crystal & symmetry & theory & result \\
\hline
B19 AuCd & Pmma & r²SCAN & ⟨q$_{Bader}$⟩(Au) -0.55 e; ⟨q$_{Bader}$⟩(Cd) 0.55 e \\
dibismuth tetroxide & Pmc2$_1$ & r²SCAN & ⟨q$_{Bader}$⟩(Bi) 2.26 e; ⟨q$_{Bader}$⟩(O) -1.13 e \\
Ba$_3$Hf$_2$O$_5$S$_2$ & I4/mmm & r²SCAN & EFG V$_{zz}$ (Hf) 5.42 ×10²¹ V/m²; η of the EFG at Hf 0.00; magnitude of the Hf quadrupole coupling constant 441 MHz; highest-frequency Hf NQR line 94.6 MHz; EFG V$_{zz}$ (S) 2.82 ×10²¹ V/m²; η of the EFG at S 0.00 \\
La6As2PS3 & C2/m & r2SCAN+rVV10 & bare conduction-electron plasma energy E$_p$ 4.00 eV; minimum unscreened plasma energy over polarizations 3.83 eV; ħω of the lowest plasmon 1.53 eV; transparency window width above the plasmon energy 0.47 eV; solar absorptivity of the opaque material 56 %; visible light transmittance of a 10 nm film 68 % \\